Simulation summary

r²SCAN+rVV10//rev-vdW-DF2 predicts that AlF* and CH3CH(CH2)CH3* formation from Al(CH3CH(CH2)CH3)F* on the RuAl(110) surface terminated by aluminum and ruthenium (remark: the same calculation in rev-vdW-DF2 missed its lab check; the slab's lower magnetic state isn't used) has an activation energy (E_a) relative to the adsorbed reactant state of 0.10 eV.
rev-vdW-DF2 gives the reaction Ni(tmeda)(CH3)Cl* → Ni(tmeda)Cl* + CH3* on Al-terminated Ni2Al3(10-11) (tmeda: tetramethylethylenediamine) (remark: this method missed its lab check; a bond is so stretched that an adsorbate may be little more than its pieces) an activation energy (E_a) relative to the adsorbed reactant state of 0.32 eV.
r²SCAN+rVV10//rev-vdW-DF2 gives the transfer of one fluorine atom from IrF6* to the surface, leaving IrF5*, on Al/Ir-terminated IrAl(110) at an initial coverage of 3.9 Al* per nm² (periodic surface cell of 1.02 square nanometres) (remark: the same calculation in rev-vdW-DF2 missed its lab check on clean surfaces' barriers; an adsorbed state may be short-lived; it may split as it lands; only an estimate, as no saddle converged) an activation energy (E_a) relative to the adsorbed reactant state of 0.03 eV.
rev-vdW-DF2 gives the reaction HCOOH* → CHOH* + O* on Rh(211) precovered with 1.7 (Cp) per nm² (1.78 nm² cell) (remark: this method missed its lab check on clean surfaces' barriers; the barrier may be too high, as the path starts above the reactants' lowest state; the search may have missed a lower arrangement of the layer) an activation energy (E_a) relative to the adsorbed reactant state of 1.12 eV and a reverse activation energy relative to the separately adsorbed products of 1.39 eV.